Computed values

| Formula | Case | Method | Remark | Infrared intensity per cell for polarization perpendicular to the surface [km/mol] |
|---|---|---|---|---|
| amorphous SiO2 with 4.1 OH per nm² | band of the bend of CH bonded to two C and Hf (the 2nd highest in wavenumber of 6 such; one mode per cell) at the reacting site before the step O-H* + (O)2Hf(C5H5)(NMe2)* → (O)3Hf(C5H5)* + HNMe2 (earlier: HfCp(NMe2)3 binds at O-H and loses NMe2 as HNMe2, then the grafted group loses NMe2 as HNMe2 to another O-H), 1.5 nm² cell | rev-vdW-DF2 | not checked against measurements; one small patch, and a learned potential made the glass | 0.0 |